metal-insulator-metal stack of monoclinic (010) ZrO2 with (001) TiN electrodes and an additional oxygen dose of 5.5 × 10¹⁴ atoms/cm², Ti atom (bonded to 5 N at 2.07 to 2.16 Å; 2.2 Å from the defect's centre; 4.3 Å into the electrode from the electrode's other outer plane) at an N vacancy (4.3 Å into the electrode from the electrode's outer plane) in a stack by DFT (r2SCAN) (remark: one small model of the interface) → titanium net charge from Bader partitioning of the ground-state density 1.53 e
monoclinic hafnium dioxide [P21/c, No. 14], titanium on the hafnium site neighboring indium on the hafnium site, charge -1, atom: Ti with 7 O at 1.83 to 2.40 Å, part of the defect by DFT (r2SCAN) → QTAIM atomic charge of Ti in the ground state 2.31 e
clean C54-TiSi2(001), surface Ti atom (bonded to H and 8 Si; level with the adsorbate-free surface's top heavy atom) beside intact adsorbed SiH3(NiPr2), adsorbed at a surface density of 0.64 × 10¹⁴ per cm² by r2SCAN on r2SCAN+rVV10 geometries (remark: the thin slab distorts; the surface is metastable, as it has a lower form; a bond of the surface opens) → atoms-in-molecules (AIM) charge on Ti in the ground state 1.27 e, q_Bader(Ti) with the core hole (hole charge included) 0.87 e
4H-SiC [P63mc], S on C's site next to Ti on Si's site, 4H polytype, charge +2, on the C site with 4 Si at 1.89 Å and the Si site with 4 C at 1.88 to 1.89 Å, atom: Ti with 4 C at 1.97 to 2.25 Å, 1 S at 2.46 Å and 3 Si at 2.62 Å, part of the defect by DFT (r2SCAN) → QTAIM atomic charge of Ti in the ground state 1.72 e
lone Ti atom on unsupported monolayer 1H-MoS2 with one S vacancy on the upper face, under 2% in-plane biaxial tension, in its adsorbed configuration, reached from the upper face by r2SCAN+rVV10 → net Bader charge of Ti 1.19 e, Hirshfeld moment on Ti 0.00 μB, M_tot 0.0 μB, minimum Ti–Mo separation 2.54 Å, minimum Ti–S separation 2.67 Å
MoP [P-6m2], Ti migration by the interstitial mechanism by DFT (r2SCAN) → Bader charge of Ti in the lowest-energy configuration 1.13 e, magnetic moment of Ti in the lowest-energy state 0 μB, ΔV_rel (ground state) 17.1 Å³, shortest Ti–P interatomic distance in the most stable configuration 2.32 Å, shortest Ti–Mo interatomic distance in the most stable configuration 2.44 Å
chlorinated rutile TiO2(110), with 2.6 terminal Cl and 2.6 bridging Cl per nm², surface Ti atom (bonded to 4 O and Cl, and to F of the adsorbate; 2.6 Å below the adsorbate-free surface's top heavy atom) beside reacted F2 (split into 2 × F (on Ti)), adsorbed at a surface density of 0.87 × 10¹⁴ per cm² by r2SCAN on r2SCAN+rVV10 geometries (remark: other products may be lower) → atoms-in-molecules (AIM) charge on Ti in the ground state 2.30 e
hydroxylated bixbyite In2O3(111) substrate with 3.4 × 10¹⁴ bridging OH groups/cm², Ti atom (in C9H21O3Ti; bonded to 3 O, and to O of the surface) of the adsorbed product of the step O-H* + Ti(OiPr)4 → O-Ti(OiPr)3* + iPrOH, adsorbed at a surface density of 0.56 × 10¹⁴ per cm² by r2SCAN on r2SCAN+rVV10 geometries (remark: the product may have lower forms) → atoms-in-molecules (AIM) charge on Ti in the ground state 2.19 e, q_Bader(Ti) with the core hole (hole charge included) 1.98 e, adsorbate Bader electron gain in the core-hole state (overstates charge transfer) 0.49